First-principles data

Formula; Case; Theory; Wiberg bond index (WBI) for the As-O bond to the departing group; IAO-derived charge of the arsenic center [e]; Leaving-oxygen IAO charge [e]; Wiberg index for the partially formed As-F bond
transition state in the aqueous cleavage of the As-O bond of As(OH)2-OAs(OH)2 (a cluster model of the native oxide of a III-V compound of As) by HF; "3 further explicit waters, etchant at 1 mol/L, direct path with no adduct; at this point: As-F forms, As-O breaks and 4 H transfers"; ωB97M-V/SMD//B3LYP-D4; 0.63; 1.34; -0.89; 0.24